Relaxed structures from a DFT study of In on Al's site at the Al core of the 90° Shockley partial in AlAs (F-43m)

They can include metastable forms and reference structures, such as a clean host or a free molecule. Learned potentials proposed many of the starting structures, and made any amorphous part.

The defect in the dipole's cell (Al287As288In, charge +2), relaxed in r2SCAN:
576
Lattice="19.6482 -19.728 0.0167 22.0094 19.728 -0.0284 0 0 16.0645" pbc="T T T"
As 10.991 -10.272 0.019
As 17.978 -10.269 0.009
As 24.9 -10.254 0.006
Al 27.209 -9.455 0.004
Al 13.322 -9.426 0.007
Al 20.3 -9.449 0.007
As 20.34 -6.987 0.011
As 27.229 -7.002 0.011
Al 8.599 -6.167 0.008
Al 15.715 -6.153 0.009
Al 22.66 -6.16 0.008
Al 29.537 -6.213 0.027
As 15.846 -3.692 0.013
As 22.792 -3.697 0.007
As 29.604 -3.747 0.021
Al 18.211 -2.871 0.014
Al 25.115 -2.864 -0.002
As 3.397 -0.437 0.003
As 18.56 -0.425 0.03
Al 20.891 0.423 0.002
As 35.476 2.83 0.007
As 21.195 2.873 0.006
As 14.418 3.031 -0.007
Al 23.528 3.711 0
Al 16.71 3.77 0.004
As 30.654 6.112 0.038
As 16.761 6.207 0.013
As 23.635 6.168 0.003
Al 19.061 7.006 0.004
Al 25.965 6.979 0.006
Al 32.991 6.965 0.001
As 12.157 9.435 -0.007
As 25.996 9.442 -0.001
As 19.068 9.455 0.009
Al 14.461 10.225 0.031
Al 21.369 10.279 -0.004
Al 28.323 10.258 0.008
As 21.319 12.738 -0.01
As 28.288 12.723 -0.013
Al 16.721 13.484 -0.002
Al 23.624 13.555 -0.018
Al 30.638 3.631 0.099
As 14.43 12.669 0.077
Al 31.921 -3.019 0.232
Al 14.152 0.618 0.201
As 32.478 -0.611 0.743
In 11.702 0.625 1.188
As 34.779 -0.618 1.747
As 12.226 -3.536 1.893
As 28.851 -0.475 1.944
Al 24.375 0.427 1.94
As 10.975 3.055 1.903
Al 6.496 3.756 1.925
As 16.979 -16.844 2.008
Al 19.289 -16.013 2.009
As 19.174 -13.557 2.012
As 26.074 -13.533 1.995
Al 14.478 -12.763 2.018
Al 21.482 -12.733 2.009
As 14.476 -10.279 2.015
As 21.452 -10.276 2.012
As 28.341 -10.282 2.01
Al 16.812 -9.45 2.019
Al 30.654 -9.518 2.014
Al 9.83 -9.418 2.031
Al 23.757 -9.447 2.014
As 30.642 -7.087 2.02
As 16.855 -6.979 2.027
As 23.789 -6.992 2.014
As 9.841 -6.922 2.015
Al 19.195 -6.163 2.021
Al 26.098 -6.184 2.013
Al 12.181 -6.048 1.97
As 5.004 -3.704 2.011
As 19.33 -3.699 2.028
As 26.196 -3.723 2.006
Al 35.149 -3.05 2.017
Al 7.335 -2.894 2.028
Al 21.673 -2.862 2.012
Al 28.502 -2.933 2.02
Al 14.687 -2.834 2
As 6.922 -0.434 1.975
As 22.022 -0.413 1.997
Al 4.541 0.421 1.979
Al 39.32 0.432 1.963
As 4.234 2.873 1.984
As 17.761 2.871 2.021
As 24.697 2.876 1.997
Al 34.199 3.584 2.018
Al 20.073 3.704 2.018
Al 27.064 3.678 2.004
Al 13.257 3.847 1.975
As 27.143 6.146 2.01
As 34.151 6.08 2.001
As 20.177 6.161 2.015
As 13.311 6.268 2.007
Al 8.722 7.009 1.97
Al 15.623 7.01 2.02
Al 22.488 6.994 2.012
Al 29.488 6.954 2.049
As 15.619 9.447 2.036
As 29.515 9.44 2.019
As 22.518 9.455 2.008
Al 17.916 10.26 2.018
Al 24.835 10.274 2.006
As 17.869 12.711 2.017
As 24.798 12.738 1.996
Al 20.158 13.547 2.001
Al 27.117 13.558 1.996
As 20.037 16.006 1.984
Al 22.322 16.845 1.975
As 21.995 19.302 1.973
Al 32.933 -6.306 2.127
As 15.215 -0.426 2.129
Al 17.519 0.416 2.073
As 31.768 2.781 2.154
As 32.89 -3.87 2.269
Al 31.081 0.411 2.478
As 11.52 -0.341 3.829
As 38.116 -0.425 3.911
Al 27.703 0.415 3.9
Al 35.736 0.417 3.882
Al 9.935 3.788 3.949
As 20.45 -16.852 4.013
Al 22.743 -16.016 4.011
As 15.679 -13.566 4.019
As 22.632 -13.565 4.016
Al 18.004 -12.739 4.018
Al 24.925 -12.737 4.011
As 10.992 -10.283 4.033
As 17.98 -10.278 4.021
As 24.887 -10.29 4.018
Al 20.301 -9.456 4.02
Al 27.189 -9.491 4.016
Al 13.315 -9.408 4.014
As 27.185 -7.054 4.021
As 20.344 -6.996 4.022
As 13.335 -6.911 3.997
Al 29.5 -6.338 4.028
Al 22.66 -6.164 4.019
Al 8.672 -6.064 4.025
Al 15.697 -6.129 4.033
As 29.491 -3.92 4.011
As 36.283 -3.773 4.048
As 15.798 -3.658 4.046
As 22.788 -3.705 4.016
As 8.691 -3.545 4.016
Al 3.789 -2.892 4.013
Al 18.188 -2.858 4.032
Al 25.106 -2.879 4.01
Al 11.142 -2.785 3.983
As 3.46 -0.43 3.998
As 25.402 -0.424 3.981
Al 1.124 0.424 3.989
Al 20.921 0.422 4.035
Al 7.585 0.64 3.996
As 28.216 2.837 4.034
As 14.3 2.886 3.98
As 21.21 2.873 4.019
As 35.455 2.859 4.006
As 7.621 3.024 3.989
Al 16.623 3.694 4.018
Al 23.542 3.708 4.008
Al 37.796 3.701 3.981
As 9.864 6.223 3.991
As 16.721 6.151 4.028
As 23.649 6.171 4.014
Al 12.165 7.03 4.014
Al 19.03 6.973 4.021
Al 25.979 6.992 4.015
Al 32.992 6.953 4.016
As 19.055 9.43 4.022
As 12.149 9.461 4.024
As 26.019 9.464 4.011
Al 21.357 10.266 4.016
Al 28.349 10.298 4.019
As 21.315 12.727 4.008
As 28.348 12.786 4.002
Al 16.722 13.499 4.034
Al 23.62 13.55 4.002
As 23.496 16.012 3.986
Al 18.88 16.85 3.982
As 18.573 -0.415 4.096
Al 13.97 0.431 4.06
As 30.649 6.106 4.081
Al 14.468 10.214 4.052
As 14.447 12.647 4.094
Al 30.624 3.624 4.15
Al 31.701 -3.044 4.271
As 31.187 -0.626 4.804
As 28.877 -0.62 5.781
As 34.805 -0.482 5.921
Al 39.299 0.423 5.926
Al 11.008 0.638 5.94
As 16.963 -16.852 6.017
Al 19.281 -16.022 6.02
As 19.166 -13.565 6.027
As 26.074 -13.521 6.029
Al 14.513 -12.725 6.027
Al 21.476 -12.741 6.026
As 14.492 -10.253 6.018
As 21.444 -10.284 6.029
As 28.341 -10.267 6.027
Al 23.749 -9.457 6.023
Al 9.829 -9.423 6.041
Al 16.826 -9.443 6.027
As 16.869 -6.98 6.025
As 23.774 -7.005 6.029
As 9.838 -6.928 6.036
Al 19.205 -6.164 6.029
Al 26.083 -6.213 6.03
Al 12.188 -6.092 6.031
As 26.157 -3.763 6.027
As 5.014 -3.702 6.018
As 19.341 -3.706 6.026
As 12.245 -3.597 6.038
Al 28.466 -3.04 6.008
Al 7.342 -2.884 6.005
Al 21.681 -2.867 6.026
Al 35.124 -2.945 6.036
As 6.914 -0.418 6.037
As 22.037 -0.42 6.032
Al 4.542 0.429 6.007
Al 24.357 0.439 6.008
As 4.238 2.879 6.005
As 17.742 2.871 6.028
As 24.682 2.886 6.023
As 11.009 3.027 6.014
Al 20.066 3.698 6.021
Al 27.035 3.701 6.02
Al 34.277 3.695 6.048
Al 6.494 3.769 6.043
Al 13.331 3.796 6.018
As 13.303 6.225 6.019
As 20.175 6.158 6.027
As 27.133 6.164 6.029
As 34.198 6.159 6.023
Al 8.721 7.024 6.001
Al 15.616 6.994 6.041
Al 22.489 6.989 6.021
As 22.521 9.452 6.022
As 29.509 9.454 6.035
Al 17.917 10.245 6.031
Al 24.839 10.273 6.019
As 17.879 12.693 6.029
As 24.803 12.739 6.009
Al 20.161 13.553 6.014
Al 27.123 13.559 6.008
As 20.04 16.016 5.993
Al 22.327 16.854 5.992
As 22.008 19.312 5.956
Al 30.651 -9.494 6.052
As 30.641 -7.059 6.058
Al 32.943 -6.296 6.114
Al 14.659 -2.802 6.07
Al 17.366 0.429 6.073
Al 29.476 6.975 6.065
As 15.615 9.434 6.059
As 32.908 -3.858 6.199
As 14.95 -0.34 6.17
As 31.946 2.833 6.173
Al 32.593 0.455 6.488
As 10.192 -0.473 7.899
Al 27.944 0.42 7.916
Al 35.96 0.398 7.88
As 20.444 -16.854 8.025
Al 22.736 -16.018 8.034
As 15.681 -13.558 8.038
As 22.636 -13.56 8.031
Al 18.006 -12.733 8.038
Al 24.92 -12.696 8.028
As 17.978 -10.27 8.039
As 24.899 -10.25 8.031
Al 13.326 -9.44 8.034
Al 20.3 -9.45 8.037
Al 27.207 -9.448 8.034
As 13.369 -6.965 8.016
As 20.341 -6.988 8.041
As 27.228 -6.997 8.04
Al 8.611 -6.155 8.049
Al 15.718 -6.154 8.034
Al 22.66 -6.161 8.038
As 36.277 -3.795 8.024
As 8.522 -3.689 8.048
As 15.851 -3.691 8.03
As 22.793 -3.698 8.036
Al 3.819 -2.874 8.037
Al 10.865 -2.876 7.978
Al 18.215 -2.87 8.036
Al 25.116 -2.864 8.028
As 3.494 -0.416 8.041
As 18.57 -0.425 8.023
As 25.561 -0.419 7.956
As 38.264 -0.435 7.961
Al 1.127 0.421 8.005
Al 20.898 0.425 8.015
As 35.477 2.831 8.037
As 7.643 2.92 8.022
As 21.198 2.875 8.031
As 28.246 2.858 8.006
As 14.425 3.032 8.044
Al 23.53 3.713 8.028
Al 37.8 3.709 8.01
Al 9.893 3.821 8.044
Al 16.713 3.773 8.047
As 9.862 6.246 8.009
As 16.764 6.21 8.049
As 23.638 6.171 8.034
Al 12.173 7.01 8.036
Al 19.063 7.01 8.04
Al 25.968 6.984 8.038
Al 32.99 6.964 8.035
As 12.159 9.441 8.033
As 26.001 9.449 8.032
As 19.073 9.46 8.042
Al 21.373 10.285 8.03
Al 28.327 10.267 8.043
As 21.327 12.746 8.023
As 28.298 12.737 8.025
Al 16.723 13.486 8.031
Al 23.634 13.566 8.019
As 23.518 16.029 8.001
Al 18.883 16.829 8.005
As 10.991 -10.274 8.055
Al 29.538 -6.212 8.06
As 29.603 -3.746 8.054
Al 7.931 0.476 8.085
Al 30.637 3.631 8.132
As 30.654 6.112 8.071
Al 14.464 10.228 8.069
As 14.431 12.671 8.111
Al 31.92 -3.018 8.265
Al 13.994 0.636 8.29
As 32.476 -0.611 8.776
Al 11.693 0.625 9.488
As 34.778 -0.617 9.777
As 12.275 -3.605 9.922
As 16.981 -16.843 10.035
Al 19.292 -16.012 10.036
As 19.175 -13.557 10.041
As 26.064 -13.508 10.023
Al 14.48 -12.766 10.05
Al 21.483 -12.732 10.04
As 14.478 -10.284 10.047
As 21.451 -10.275 10.042
As 28.337 -10.261 10.04
Al 16.814 -9.451 10.049
Al 23.756 -9.446 10.043
As 23.788 -6.99 10.045
Al 19.196 -6.162 10.05
Al 26.095 -6.179 10.043
Al 12.197 -6.092 9.998
As 26.194 -3.719 10.038
Al 35.149 -3.048 10.049
Al 21.674 -2.861 10.041
Al 14.715 -2.825 10.025
As 28.849 -0.473 9.978
As 22.023 -0.411 10.017
Al 24.375 0.428 9.968
Al 39.327 0.434 9.979
As 4.224 2.874 10.021
As 10.99 2.943 10.005
As 24.698 2.877 10.026
Al 34.199 3.583 10.05
Al 20.085 3.709 10.047
Al 27.064 3.679 10.035
Al 6.473 3.782 10.008
Al 13.255 3.821 10.029
As 27.144 6.148 10.041
As 34.152 6.079 10.033
As 20.185 6.166 10.047
Al 8.71 7.035 10.014
Al 22.495 7 10.044
As 22.525 9.462 10.041
Al 24.841 10.285 10.039
As 17.87 12.711 10.049
As 24.81 12.751 10.03
Al 20.159 13.549 10.033
Al 27.13 13.581 10.036
As 20.039 16.008 10.014
Al 22.325 16.849 10.007
As 22.005 19.306 9.975
Al 30.653 -9.512 10.053
Al 9.829 -9.414 10.066
As 30.643 -7.082 10.054
As 16.857 -6.98 10.054
As 9.843 -6.918 10.056
As 5.031 -3.679 10.054
As 19.332 -3.698 10.054
Al 28.501 -2.931 10.052
Al 7.352 -2.807 10.084
As 15.275 -0.422 10.095
Al 4.626 0.431 10.062
Al 17.556 0.415 10.067
As 17.781 2.873 10.051
As 13.306 6.248 10.055
Al 15.618 7.001 10.058
Al 29.488 6.955 10.082
As 15.618 9.44 10.071
As 29.516 9.442 10.052
Al 17.915 10.258 10.051
Al 32.934 -6.303 10.16
As 6.998 -0.352 10.164
As 31.768 2.781 10.186
As 32.89 -3.868 10.301
Al 31.079 0.412 10.511
As 11.845 -0.412 11.744
As 38.12 -0.423 11.931
Al 27.699 0.416 11.934
Al 35.739 0.418 11.91
As 20.437 -16.851 12.044
Al 22.731 -16.015 12.047
As 22.626 -13.562 12.048
Al 18.005 -12.738 12.049
Al 24.919 -12.729 12.047
Al 27.182 -9.477 12.047
Al 13.319 -9.416 12.05
As 13.343 -6.926 12.035
As 29.49 -3.916 12.044
As 22.785 -3.703 12.05
Al 3.782 -2.881 12.047
Al 25.103 -2.878 12.044
Al 11.199 -2.78 11.976
As 3.418 -0.429 12.005
As 25.395 -0.422 12.015
Al 1.104 0.424 12.004
As 14.342 2.871 12.011
As 35.456 2.859 12.036
As 7.565 3.028 12.021
Al 16.643 3.697 12.049
Al 23.547 3.71 12.04
Al 37.797 3.702 12.012
Al 9.864 3.807 12.018
As 9.861 6.245 12.007
As 23.654 6.174 12.045
Al 25.983 6.997 12.047
Al 32.992 6.952 12.048
As 26.025 9.47 12.043
Al 21.358 10.267 12.048
As 21.314 12.727 12.04
As 28.361 12.8 12.036
Al 23.618 13.551 12.034
As 23.492 16.01 12.017
Al 18.879 16.85 12.012
As 15.68 -13.565 12.053
As 10.994 -10.285 12.065
As 17.98 -10.276 12.053
As 24.882 -10.282 12.051
Al 20.302 -9.454 12.052
As 20.342 -6.993 12.055
As 27.182 -7.043 12.053
Al 29.499 -6.333 12.061
Al 22.659 -6.163 12.052
Al 15.701 -6.133 12.061
Al 8.682 -6.022 12.063
As 36.283 -3.772 12.078
As 15.809 -3.663 12.072
As 8.714 -3.495 12.062
Al 18.195 -2.857 12.062
As 18.594 -0.415 12.107
Al 14.126 0.406 12.079
Al 20.934 0.423 12.06
As 28.214 2.838 12.066
As 21.219 2.875 12.05
As 30.65 6.105 12.113
As 16.73 6.152 12.061
Al 12.16 7.03 12.055
Al 19.035 6.976 12.053
As 19.057 9.431 12.054
As 12.152 9.462 12.058
Al 14.468 10.214 12.085
Al 28.355 10.31 12.052
As 14.449 12.648 12.126
Al 16.723 13.5 12.065
Al 8.032 0.627 12.238
Al 30.624 3.624 12.182
Al 31.701 -3.042 12.304
As 31.186 -0.624 12.838
Al 10.351 0.613 13.35
As 28.875 -0.619 13.814
As 5.003 -3.711 14.042
Al 28.465 -3.039 14.042
Al 7.311 -2.815 14.043
As 34.81 -0.481 13.952
As 6.709 -0.414 14.037
Al 4.444 0.422 14.04
Al 24.35 0.439 14.045
Al 39.289 0.421 13.954
As 4.208 2.88 14.041
As 10.986 2.926 13.987
Al 13.272 3.735 14.017
Al 6.471 3.771 14.042
As 13.296 6.182 14.044
Al 8.707 7.037 14.011
Al 24.836 10.269 14.05
As 24.797 12.732 14.04
Al 20.156 13.549 14.045
Al 27.115 13.558 14.035
As 20.032 16.011 14.024
Al 22.317 16.85 14.02
As 21.988 19.31 13.977
As 16.957 -16.853 14.051
Al 19.274 -16.021 14.053
As 19.165 -13.563 14.061
As 26.061 -13.514 14.065
Al 14.514 -12.723 14.063
Al 21.476 -12.74 14.059
As 14.492 -10.251 14.059
As 21.443 -10.283 14.063
As 28.335 -10.255 14.053
Al 23.749 -9.457 14.06
Al 30.648 -9.491 14.081
Al 9.829 -9.419 14.07
Al 16.826 -9.44 14.061
As 30.641 -7.056 14.089
As 16.867 -6.976 14.061
As 23.773 -7.004 14.064
As 9.841 -6.924 14.064
Al 32.943 -6.295 14.145
Al 19.203 -6.161 14.064
Al 26.082 -6.213 14.066
Al 12.191 -6.083 14.059
As 26.156 -3.762 14.061
As 19.337 -3.701 14.064
As 12.256 -3.593 14.062
Al 21.678 -2.865 14.061
Al 35.126 -2.944 14.068
Al 14.673 -2.82 14.101
As 22.027 -0.417 14.074
Al 17.428 0.421 14.104
As 17.759 2.868 14.06
As 24.681 2.886 14.058
Al 20.076 3.698 14.054
Al 27.034 3.701 14.053
Al 34.278 3.695 14.08
As 20.179 6.158 14.059
As 27.134 6.164 14.061
As 34.2 6.158 14.055
Al 15.601 6.978 14.068
Al 22.492 6.988 14.053
Al 29.476 6.976 14.096
As 15.61 9.422 14.089
As 22.52 9.449 14.053
As 29.511 9.454 14.065
Al 17.911 10.238 14.062
As 17.875 12.687 14.061
As 32.909 -3.856 14.231
As 15.056 -0.376 14.192
As 31.947 2.833 14.205
Al 32.597 0.455 14.519
As 10.1 -0.51 15.556
Al 27.942 0.42 15.95
Al 35.962 0.397 15.916
Al 10.817 -2.834 15.955
As 25.558 -0.419 15.991
As 38.267 -0.435 15.999
Al 1.067 0.417 16.048
Al 7.893 0.427 15.967
As 7.633 2.888 16.012
As 28.246 2.858 16.039
Al 37.799 3.708 16.045
Al 9.87 3.82 15.96
As 9.85 6.248 16.009
Al 12.165 7.001 16.044
As 23.5 16.015 16.031
Al 18.882 16.828 16.038
As 20.431 -16.854 16.063
Al 22.724 -16.015 16.059
As 15.681 -13.558 16.073
As 22.633 -13.559 16.068
Al 18.006 -12.733 16.072
Al 24.921 -12.7 16.063
As 13.359 -6.944 16.059
As 36.276 -3.797 16.056
As 8.501 -3.712 16.058
Al 3.797 -2.887 16.052
